N on O's site near the interface of amorphous Al2O3 on amorphous In3GaZn2O8, 2.4 Å into the amorphous In3GaZn2O8 from interface 1 by TASK (remark: one site in one model; a metastable level in HSE06; the glass itself may hold the carrier; includes a wider rearrangement of the stack; the same calculation in HSE06 missed its lab check) → E(+4/+3) − E<sub>V</sub>, with E<sub>V</sub> of amorphous In<sub>3</sub>GaZn<sub>2</sub>O<sub>8</sub> 0.55 eV, E(+3/+2) − E<sub>V</sub>, with E<sub>V</sub> of amorphous In<sub>3</sub>GaZn<sub>2</sub>O<sub>8</sub> 1.25 eV, E(+2/+1) − E<sub>V</sub>, with E<sub>V</sub> of amorphous In<sub>3</sub>GaZn<sub>2</sub>O<sub>8</sub> 1.56 eV, E(+1/0) − E<sub>V</sub>, with E<sub>V</sub> of amorphous In<sub>3</sub>GaZn<sub>2</sub>O<sub>8</sub> 0.29 eV